Computed values

Compound, Functional, Remark, Result
reaction Mo((CH3)3CN)2(CH3NCH2)(N(CH3)2)* → Mo((CH3)3CN)2(N(CH3)2)* + CH3NCH2* on Si-terminated tetragonal MoSi2(112), rev-vdW-DF2, -, "breaking Mo-N bond distance at the TS 3.62 Å; ν‡ (magnitude of the imaginary frequency, fixed slab) 64 cm^-1; Bader charge on the adsorbate in the transition state (net) -1.62 e; zero-point energy correction to the forward activation energy -0.07 eV"
"on Mo(110), the step Mo((CH3)3CN)(a) → Mo(a) + (CH3)3CN(a)", rev-vdW-DF2, "the saddle has no imaginary mode on a rigid slab; the barrier may be far too high, as the path may not begin at the reactant's lowest pose", breaking Mo-N bond distance at the TS 2.94 Å; Bader charge on the adsorbate in the transition state (net) -0.90 e; zero-point energy correction to the forward activation energy -0.02 eV
reaction Mo(N(CH3)2)4(NH2)* → Mo(N(CH3)2)3(NH2)* + N(CH3)2* on Mo/N-terminated β-Mo2N(001), rev-vdW-DF2, -, "breaking Mo-N bond distance at the TS 3.46 Å; ν‡ (magnitude of the imaginary frequency, fixed slab) 97 cm^-1; Bader charge on the adsorbate in the transition state (net) -1.11 e; zero-point energy correction to the forward activation energy -0.01 eV"